Relaxed structures from a DFT study of In on Ga's site at the perfect screw dislocation in GaP (F-43m)

They can include metastable forms and reference structures, such as a clean host or a free molecule. Learned potentials proposed many of the starting structures, and made any amorphous part.

The defect in the dipole's cell (Ga287InP288, charge +1), relaxed in r2SCAN:
576
Lattice="20.4179 -18.8984 1.9269 19.8643 18.8984 -1.9277 0 0 15.4207" pbc="T T T"
Ga 28.945 9.838 -0.938
P 13.311 8.981 -0.716
P 26.703 9.103 -0.728
Ga 13.305 6.623 -0.645
Ga 15.535 9.784 -0.572
Ga 24.451 13.035 -0.574
P 17.796 5.886 -0.482
P 24.482 5.944 -0.542
Ga 20.017 6.694 -0.467
P 20.009 9.056 -0.509
Ga 22.233 9.863 -0.547
P 15.534 12.144 -0.538
P 22.225 12.226 -0.488
Ga 17.754 12.954 -0.454
Ga 17.824 3.528 -0.34
P 17.737 15.314 -0.311
Ga 19.946 16.135 -0.284
Ga 39.153 0.384 0.026
P 19.873 18.491 -0.026
Ga 5.565 0.46 0.096
Ga 28.859 0.517 0.241
Ga 13.573 -2.843 0.368
Ga 26.88 -2.705 0.423
P 5.475 2.807 0.371
Ga 34.586 3.468 0.413
P 32.365 2.628 0.572
Ga 7.7 3.556 0.609
Ga 11.348 -6.052 0.743
P 11.392 -3.734 0.662
P 7.7 5.928 0.711
P 29.221 -6.684 0.8
Ga 30.079 6.687 0.868
P 9.939 9.039 0.946
P 30.082 9.05 0.943
Ga 9.932 6.672 1.028
P 9.088 -6.699 1.072
Ga 31.451 -5.935 1.13
P 31.469 -3.561 1.134
Ga 27.827 3.683 1.239
P 27.824 6.011 1.166
Ga 12.18 9.783 1.166
Ga 25.589 9.885 1.24
P 12.236 2.679 1.294
P 14.439 5.854 1.325
P 25.59 12.252 1.308
Ga 6.768 -2.662 1.45
Ga 16.663 6.654 1.423
Ga 23.365 6.726 1.394
P 16.658 9.016 1.372
P 23.36 9.089 1.365
Ga 18.881 9.822 1.42
Ga 14.407 12.932 1.375
P 4.556 -3.499 1.519
Ga 33.685 -2.814 1.509
P 10.301 -0.552 1.503
P 25.627 2.799 1.519
Ga 14.452 3.492 1.47
P 21.142 5.917 1.468
P 18.872 12.183 1.468
Ga 21.092 12.993 1.463
P 18.949 2.74 1.622
Ga 21.162 3.556 1.606
P 21.062 15.352 1.616
P 33.511 -0.464 1.844
Ga 12.439 0.354 1.846
Ga 25.584 0.428 1.827
P 16.822 -0.435 1.949
P 23.404 -0.379 1.909
Ga 2.199 0.421 1.926
Ga 19.026 0.386 1.899
Ga 35.763 0.354 1.936
P 6.686 -0.323 2.005
P 19.225 -16.158 2.204
Ga 21.438 -15.34 2.218
P 21.328 -3.548 2.199
Ga 16.882 -2.793 2.19
Ga 23.54 -2.728 2.233
P 19.144 -6.717 2.349
P 14.67 -3.604 2.315
P 35.729 2.704 2.294
Ga 4.362 3.586 2.31
P 21.413 -12.981 2.352
Ga 16.935 -12.252 2.396
Ga 23.635 -12.178 2.424
P 16.93 -9.887 2.447
Ga 19.154 -9.081 2.398
Ga 14.681 -5.964 2.444
Ga 21.364 -5.908 2.353
P 14.708 -13.06 2.491
P 23.628 -9.816 2.451
P 25.845 -6.657 2.502
P 27.996 -3.518 2.458
Ga 10.195 -2.8 2.499
Ga 25.852 -9.015 2.579
P 8.824 2.886 2.623
Ga 31.22 3.499 2.631
Ga 12.457 -9.108 2.653
P 12.46 -6.752 2.667
Ga 28.079 -5.882 2.663
P 31.221 5.869 2.726
Ga 8.743 0.565 2.895
Ga 28.87 0.595 2.877
Ga 28.95 9.855 2.92
P 11.079 5.871 3.021
P 32.601 -6.757 3.076
Ga 7.964 -5.862 3.059
P 28.958 2.912 3.126
Ga 11.076 3.499 3.121
Ga 26.71 6.741 3.146
P 13.3 9.013 3.143
P 26.711 9.102 3.14
P 7.986 -3.484 3.219
In 30.317 -2.766 3.235
Ga 13.307 6.647 3.212
P 24.485 5.949 3.316
P 20.007 9.049 3.345
Ga 15.53 9.796 3.283
Ga 22.231 9.857 3.308
P 15.525 12.158 3.317
Ga 24.449 13.026 3.274
P 34.816 -3.606 3.433
Ga 24.504 3.589 3.437
P 17.79 5.875 3.372
Ga 20.012 6.687 3.387
P 22.224 12.219 3.364
Ga 17.747 12.963 3.403
Ga 3.409 -2.724 3.503
P 15.588 2.7 3.455
Ga 17.81 3.514 3.516
P 17.722 15.325 3.547
Ga 37.029 -2.793 3.555
P 22.289 2.776 3.551
Ga 19.934 16.142 3.574
P 26.819 -0.323 3.741
P 3.266 -0.378 3.835
P 20.148 -0.406 3.847
P 36.964 -0.435 3.801
Ga 15.627 0.354 3.819
Ga 22.339 0.421 3.82
Ga 39.169 0.387 3.848
P 19.848 18.498 3.841
P 13.381 -0.459 3.918
Ga 5.446 0.428 3.917
Ga 32.595 0.379 3.931
P 22.566 -16.123 4.123
P 18.006 -3.581 4.129
Ga 20.216 -2.762 4.102
Ga 18.088 -15.383 4.16
P 24.672 -3.5 4.227
Ga 13.522 -2.809 4.223
P 5.487 2.799 4.228
P 18.065 -13.02 4.303
Ga 20.288 -12.209 4.287
P 20.28 -9.845 4.328
P 22.496 -6.674 4.305
Ga 18.028 -5.942 4.272
Ga 26.879 -2.665 4.279
P 30.437 -0.426 4.343
Ga 34.607 3.509 4.284
P 24.76 -12.952 4.357
Ga 15.813 -9.109 4.391
Ga 22.505 -9.039 4.364
P 15.809 -6.748 4.357
Ga 24.721 -5.866 4.391
Ga 13.591 -12.266 4.462
Ga 26.985 -12.165 4.528
P 13.591 -9.909 4.532
P 26.985 -9.806 4.53
P 11.277 -3.509 4.497
P 32.394 2.703 4.46
Ga 7.689 3.674 4.505
Ga 11.299 -5.904 4.591
P 7.684 6.004 4.58
Ga 29.222 -9.053 4.747
P 29.232 -6.688 4.658
Ga 30.075 6.673 4.717
P 9.942 9.05 4.803
P 30.079 9.039 4.792
P 9.08 -6.674 4.934
Ga 9.936 6.686 4.881
Ga 31.503 -6.066 5.016
P 27.841 5.933 5.038
Ga 27.84 3.564 5.147
Ga 12.184 9.776 5.06
Ga 25.579 9.89 5.093
P 31.607 -3.757 5.183
P 12.224 2.63 5.179
P 14.433 5.836 5.176
P 16.657 9.011 5.222
P 23.355 9.084 5.221
P 25.575 12.248 5.166
Ga 14.411 12.923 5.249
Ga 6.787 -2.699 5.278
Ga 14.444 3.467 5.333
P 21.138 5.918 5.322
Ga 16.659 6.647 5.277
Ga 23.36 6.722 5.25
Ga 18.882 9.821 5.272
P 18.876 12.184 5.318
Ga 21.099 12.996 5.314
P 4.563 -3.513 5.367
Ga 33.759 -2.841 5.408
P 25.617 2.807 5.377
Ga 8.715 0.523 5.513
P 18.947 2.74 5.472
Ga 21.161 3.559 5.457
P 21.073 15.359 5.463
P 33.79 -0.483 5.721
P 16.817 -0.442 5.744
Ga 19.012 0.384 5.723
Ga 25.705 0.46 5.654
P 6.578 -0.372 5.791
P 23.487 -0.364 5.763
Ga 2.191 0.422 5.812
Ga 35.939 0.368 5.795
Ga 12.349 0.317 5.915
Ga 16.874 -2.797 6.029
P 19.227 -16.158 6.053
Ga 21.44 -15.342 6.067
P 14.663 -3.613 6.138
P 21.338 -3.538 6.065
Ga 23.549 -2.715 6.105
P 35.762 2.709 6.145
Ga 4.359 3.587 6.15
P 21.418 -12.981 6.205
P 19.15 -6.709 6.21
Ga 21.372 -5.9 6.213
Ga 16.946 -12.236 6.255
Ga 23.641 -12.174 6.279
P 16.937 -9.874 6.308
P 23.634 -9.812 6.305
Ga 19.16 -9.071 6.257
Ga 14.678 -5.972 6.285
P 28.099 -3.504 6.326
P 14.722 -13.031 6.358
Ga 25.862 -9.02 6.429
P 25.857 -6.655 6.353
P 8.82 2.762 6.412
Ga 12.453 -9.114 6.475
P 12.451 -6.753 6.463
Ga 28.09 -5.869 6.518
Ga 31.187 3.507 6.514
Ga 10.194 -2.894 6.566
P 30.442 -0.551 6.611
P 31.207 5.875 6.588
Ga 28.945 9.838 6.773
Ga 7.944 -5.874 6.927
Ga 30.349 -2.887 6.914
P 10.288 -0.57 6.908
Ga 11.037 3.498 6.949
P 11.065 5.864 6.87
P 32.605 -6.769 7.001
Ga 26.701 6.749 6.975
P 13.316 8.972 6.998
P 26.704 9.101 6.983
P 7.947 -3.511 7.106
P 28.966 2.768 7.052
Ga 13.307 6.616 7.066
Ga 15.538 9.781 7.14
Ga 24.451 13.034 7.135
P 17.797 5.886 7.227
P 24.483 5.944 7.169
Ga 20.018 6.694 7.243
P 20.009 9.055 7.201
Ga 22.234 9.863 7.163
P 15.539 12.141 7.175
P 22.226 12.226 7.221
P 34.839 -3.616 7.339
P 15.614 2.706 7.315
Ga 24.498 3.583 7.309
Ga 17.757 12.953 7.257
Ga 37.04 -2.794 7.436
Ga 3.423 -2.716 7.351
P 22.281 2.777 7.404
Ga 17.824 3.528 7.369
P 17.746 15.313 7.406
Ga 19.953 16.136 7.428
Ga 32.51 0.328 7.569
Ga 22.328 0.42 7.646
P 3.348 -0.366 7.694
P 20.12 -0.402 7.689
P 26.723 -0.368 7.666
P 36.969 -0.439 7.719
Ga 15.788 0.363 7.669
Ga 39.161 0.388 7.736
P 19.876 18.492 7.685
P 13.638 -0.486 7.755
Ga 5.565 0.46 7.806
P 22.56 -16.119 7.981
Ga 18.107 -15.368 8.017
P 17.988 -3.574 7.982
Ga 20.2 -2.758 7.954
Ga 28.855 0.536 7.975
Ga 20.297 -12.204 8.141
Ga 18.019 -5.936 8.127
P 24.705 -3.511 8.078
Ga 13.572 -2.843 8.078
P 5.476 2.807 8.081
Ga 34.593 3.474 8.124
P 18.077 -13.01 8.158
P 24.762 -12.95 8.215
P 20.287 -9.843 8.182
Ga 15.804 -9.103 8.248
Ga 22.511 -9.038 8.219
P 15.796 -6.739 8.213
P 22.502 -6.676 8.16
Ga 24.728 -5.871 8.244
Ga 26.932 -2.696 8.159
Ga 13.579 -12.25 8.322
P 32.372 2.64 8.287
Ga 7.7 3.557 8.319
Ga 26.982 -12.145 8.412
P 13.572 -9.883 8.389
P 26.987 -9.788 8.398
P 11.391 -3.734 8.372
P 7.701 5.928 8.421
P 29.225 -6.672 8.514
Ga 11.348 -6.053 8.453
Ga 29.229 -9.043 8.607
Ga 30.079 6.687 8.58
Ga 9.932 6.671 8.737
P 9.94 9.037 8.655
P 30.082 9.05 8.654
P 9.088 -6.7 8.782
Ga 31.447 -5.907 8.864
P 27.825 6.007 8.88
Ga 12.181 9.777 8.874
P 31.429 -3.51 8.97
P 12.236 2.678 9.004
Ga 27.833 3.677 8.959
P 14.441 5.849 9.035
Ga 25.589 9.885 8.95
P 25.59 12.252 9.019
Ga 16.665 6.652 9.133
Ga 23.364 6.726 9.104
P 16.661 9.013 9.083
P 23.36 9.089 9.075
Ga 18.883 9.82 9.13
Ga 14.409 12.928 9.085
P 4.556 -3.499 9.228
Ga 33.676 -2.809 9.241
Ga 6.768 -2.662 9.16
P 10.301 -0.552 9.213
P 25.629 2.798 9.231
Ga 14.452 3.488 9.18
P 21.141 5.918 9.178
P 18.875 12.181 9.179
Ga 21.095 12.992 9.173
P 18.948 2.741 9.332
Ga 21.162 3.557 9.317
P 21.067 15.351 9.327
Ga 25.586 0.426 9.54
P 33.536 -0.458 9.555
P 23.405 -0.379 9.62
Ga 2.201 0.422 9.637
Ga 12.438 0.353 9.556
Ga 19.025 0.387 9.609
Ga 35.78 0.36 9.646
P 16.82 -0.434 9.659
P 6.686 -0.323 9.715
P 19.229 -16.154 9.915
Ga 21.442 -15.336 9.928
P 21.334 -3.546 9.908
Ga 16.879 -2.792 9.9
Ga 23.548 -2.727 9.944
P 14.668 -3.604 10.025
P 35.733 2.707 10.006
Ga 4.362 3.587 10.02
P 21.418 -12.976 10.062
Ga 16.938 -12.249 10.106
Ga 23.64 -12.171 10.134
Ga 19.156 -9.078 10.108
P 19.146 -6.715 10.059
Ga 21.367 -5.906 10.063
P 14.711 -13.055 10.202
P 16.932 -9.885 10.157
P 23.637 -9.807 10.162
P 25.866 -6.636 10.215
Ga 14.68 -5.964 10.155
P 28.129 -3.479 10.219
Ga 10.195 -2.801 10.209
Ga 25.863 -9 10.29
P 8.824 2.886 10.332
Ga 31.22 3.498 10.344
Ga 12.457 -9.108 10.365
P 12.459 -6.752 10.378
Ga 28.106 -5.857 10.386
P 31.221 5.868 10.438
Ga 8.743 0.565 10.605
Ga 28.878 0.571 10.575
Ga 28.949 9.855 10.631
P 11.079 5.869 10.73
P 32.605 -6.765 10.783
Ga 7.963 -5.862 10.77
P 28.965 2.891 10.844
Ga 11.076 3.497 10.831
P 13.304 9.006 10.848
P 7.986 -3.484 10.93
Ga 30.339 -2.796 10.948
Ga 13.309 6.642 10.921
Ga 26.71 6.74 10.857
P 26.711 9.101 10.851
P 24.484 5.949 11.026
Ga 15.532 9.793 10.992
Ga 22.231 9.856 11.018
P 15.528 12.155 11.026
Ga 24.449 13.027 10.985
P 34.822 -3.61 11.145
Ga 24.504 3.589 11.147
P 17.79 5.875 11.083
Ga 20.012 6.687 11.097
P 20.007 9.048 11.056
P 22.225 12.218 11.075
Ga 17.75 12.961 11.112
Ga 3.413 -2.724 11.213
P 15.588 2.7 11.166
Ga 17.81 3.514 11.226
Ga 37.033 -2.794 11.267
P 22.288 2.777 11.261
P 17.728 15.322 11.255
Ga 19.938 16.141 11.284
P 3.267 -0.378 11.547
P 36.969 -0.436 11.513
P 26.822 -0.324 11.454
Ga 15.627 0.354 11.53
Ga 22.338 0.422 11.529
P 13.381 -0.459 11.629
P 20.147 -0.406 11.556
Ga 5.446 0.428 11.628
Ga 32.584 0.354 11.623
Ga 39.172 0.386 11.56
P 19.847 18.496 11.554
P 22.566 -16.122 11.834
P 18.003 -3.582 11.837
Ga 20.212 -2.763 11.807
Ga 18.091 -15.38 11.871
P 24.691 -3.498 11.929
Ga 13.521 -2.809 11.933
P 5.487 2.798 11.938
P 18.067 -13.018 12.014
Ga 20.29 -12.207 11.998
P 20.282 -9.844 12.038
P 22.499 -6.673 12.014
Ga 18.027 -5.942 11.981
Ga 26.906 -2.665 11.991
P 30.442 -0.549 11.955
Ga 34.596 3.494 11.995
P 24.76 -12.953 12.067
Ga 15.813 -9.11 12.101
Ga 22.508 -9.037 12.074
P 15.808 -6.749 12.067
Ga 24.724 -5.864 12.099
Ga 13.591 -12.268 12.174
Ga 26.984 -12.166 12.237
P 13.59 -9.91 12.243
P 26.984 -9.808 12.24
P 11.276 -3.509 12.208
P 32.38 2.679 12.17
Ga 7.689 3.672 12.215
Ga 11.298 -5.904 12.302
P 7.683 6.003 12.289
P 29.23 -6.701 12.372
Ga 30.074 6.672 12.428
Ga 29.221 -9.062 12.459
P 9.942 9.044 12.513
P 30.079 9.038 12.503
P 9.079 -6.674 12.644
Ga 9.936 6.682 12.592
Ga 31.492 -6.06 12.704
P 27.841 5.929 12.747
P 31.541 -3.741 12.764
Ga 12.183 9.775 12.756
Ga 25.578 9.891 12.803
P 12.224 2.631 12.889
Ga 27.841 3.559 12.854
P 14.432 5.837 12.888
P 16.657 9.012 12.933
P 23.355 9.085 12.931
P 25.575 12.249 12.877
Ga 6.787 -2.698 12.989
Ga 14.444 3.468 13.044
P 21.137 5.918 13.033
Ga 16.659 6.647 12.988
Ga 23.359 6.722 12.96
Ga 18.882 9.82 12.983
P 18.876 12.184 13.029
Ga 14.41 12.922 12.953
Ga 21.098 12.996 13.025
P 4.564 -3.513 13.078
Ga 33.721 -2.846 13.088
P 25.615 2.808 13.087
Ga 8.715 0.523 13.224
P 18.947 2.74 13.183
Ga 21.161 3.559 13.167
P 21.073 15.358 13.175
P 33.78 -0.491 13.422
Ga 19.012 0.384 13.433
Ga 25.703 0.461 13.361
P 6.578 -0.372 13.502
P 16.817 -0.442 13.455
P 23.485 -0.365 13.471
Ga 2.191 0.42 13.523
Ga 35.932 0.36 13.502
Ga 12.349 0.318 13.626
Ga 16.873 -2.797 13.739
P 19.227 -16.159 13.765
Ga 21.44 -15.343 13.778
P 14.663 -3.613 13.848
P 21.333 -3.54 13.766
Ga 23.543 -2.717 13.798
P 21.417 -12.983 13.916
P 19.147 -6.712 13.919
Ga 21.369 -5.903 13.92
P 35.757 2.702 13.855
Ga 4.358 3.584 13.86
Ga 16.941 -12.242 13.965
Ga 23.639 -12.177 13.989
P 16.934 -9.879 14.018
P 23.631 -9.815 14.016
Ga 19.158 -9.074 13.966
Ga 14.678 -5.973 13.995
P 28.079 -3.516 14.038
P 14.716 -13.042 14.069
Ga 25.859 -9.026 14.14
P 25.851 -6.663 14.063
P 8.82 2.762 14.122
Ga 12.452 -9.115 14.186
P 12.451 -6.754 14.174
Ga 28.082 -5.881 14.227
Ga 31.182 3.501 14.223
Ga 10.195 -2.894 14.277
P 30.429 -0.577 14.258
P 31.205 5.87 14.298
Ga 7.944 -5.874 14.638
Ga 30.335 -2.907 14.554
P 10.288 -0.569 14.619
P 11.065 5.865 14.582
P 32.605 -6.772 14.684
Ga 11.037 3.499 14.661
Ga 26.7 6.751 14.682
P 7.947 -3.511 14.817
P 28.962 2.76 14.762
P 34.829 -3.616 15.02
P 15.614 2.707 15.026
Ga 24.496 3.583 15.018
Ga 37.033 -2.797 15.132
Ga 3.423 -2.716 15.063
P 22.28 2.776 15.113
Ga 32.49 0.313 15.262
P 3.348 -0.366 15.405
P 20.12 -0.403 15.399
P 26.716 -0.371 15.373
P 36.958 -0.444 15.429
Ga 15.788 0.364 15.38
Ga 22.327 0.419 15.355
P 13.638 -0.486 15.466
P 22.559 -16.121 15.692
Ga 18.102 -15.373 15.727
P 17.988 -3.576 15.691
Ga 20.201 -2.759 15.661
Ga 18.018 -5.938 15.837
P 24.669 -3.521 15.774
P 18.073 -13.015 15.868
P 24.76 -12.953 15.926
Ga 20.293 -12.208 15.851
P 20.282 -9.848 15.892
Ga 22.505 -9.044 15.929
P 15.796 -6.741 15.923
P 22.493 -6.682 15.869
Ga 13.577 -12.255 16.032
Ga 15.803 -9.105 15.958
Ga 24.716 -5.881 15.951
Ga 26.98 -12.15 16.122
P 13.571 -9.886 16.099
P 26.983 -9.794 16.108
Ga 29.225 -9.052 16.316
